DFT-HSE06 run on β-Ga2O3 [C2/m], Be on Ga's site next to In on Ga's site, charge 0, spin 1/2, on the Ga site with 4 O at a mean 1.84 Å and the Ga site with 6 O at a mean 2.00 Å, about C1 symmetry, nucleus: Ga with 4 O at 1.83 to 1.87 Å, 3.15 Å from the atom with the most spin finished: nuclear quadrupole coupling constant (NQCC) of gallium-69 = 21.4 MHz, quadrupolar asymmetry parameter ηQ = 0.35, spin-up minus spin-down electron count in the atom's Voronoi cell = -0.001 electrons, p-projected spin magnetization within the atom's PAW sphere = -0.001 electrons
DFT-r2SCAN run on Os [#194], In_Os (remark: not checked against measurements) finished: In defect formation energy (reference: elemental bulk In) = 2.06 eV
DD-PBE0 on HSE06 geometries run on alpha-Al2O3 [R-3c], C on Al's site next to Hf on Al's site, charge +1, spin 1/2, about C3 symmetry, nucleus: Al with 6 O at 1.84 to 1.96 Å, 2.95 Å from the atom with the most spin, mean of 3 alike (remark: this charge is never the stable one; the isotropic part lacks core polarization) finished: isotropic hyperfine parameter a for ²⁷Al = 5.24 MHz, ²⁷Al anisotropic hyperfine constant b (A∥ = a + 2b) = 0.94 MHz
DD-RSH-CAM run on 1T-HfS2 [#164], C_Hf finished: nearest-neighbor C-S distance (charge state -2) = 1.79 angstrom, displacement of C from the lattice site in charge state -2 = 1.53 angstrom
DD-PBE0 run on interstitial O in amorphous In-Ga-Zn oxide (In:Ga:Zn = 4:2:3), at a site where it rests at charge 0 as a peroxide ion, with O bonded to In at 2.14 Å, In at 2.25 Å, In at 2.34 Å, and O bonded to In at 2.15 Å, Fermi level at the conduction band minimum, against ½O2 (remark: a learned potential made the glass; not checked against measurements, and a related check on crystals missed; one site in one model) finished: formation energy in charge state 0 = 0.94 eV
transition-state theory with Eckart tunneling on ωB97M-V//ωB97X-D3(BJ) run on gas-phase reaction MoI4 + HCl → MoClI3 + HI (remark: this method missed its lab check on rates; part of the path wasn't followed, so the barrier may be higher) finished: log10 k at 100 °C (high-pressure limit, k in cm³ molecule⁻¹ s⁻¹) = -19.9, log10 k at 200 °C (high-pressure limit, k in cm³ molecule⁻¹ s⁻¹) = -18.4, log10 k at 300 °C (high-pressure limit, k in cm³ molecule⁻¹ s⁻¹) = -17.3, log10 k at 400 °C (high-pressure limit, k in cm³ molecule⁻¹ s⁻¹) = -16.6
ωB97M-V/SMD//B3LYP-D4 with no outer waters run on the aqueous conversion of [Fe(C3H2O4)(OH)(H2O)2]⁻ (trigonal bipyramidal, quintet, ligand bound by 2 carboxyl O) to [Fe(C3H2O4)(OH)(H2O)3]⁻ (trigonal bipyramidal, quintet, ligand bound by 1 carboxyl O), balanced by liquid water; ligand, in any protonation state: malonate (remark: not checked against measurements) finished: standard Gibbs energy change (ΔG°, 25 °C) = 29.7 kJ/mol
rev-vdW-DF2//r²SCAN+rVV10 run on bare Ti(0001), reaction WF6 → WF5* + F* (dissociative adsorption), 1.19 nm² cell (remark: not checked against measurements; its electronic state is in doubt; other bonds change too; r2SCAN+rVV10's magnetism here may be an artefact) finished: reaction energy ΔE, separated reactants → product = -8.69 eV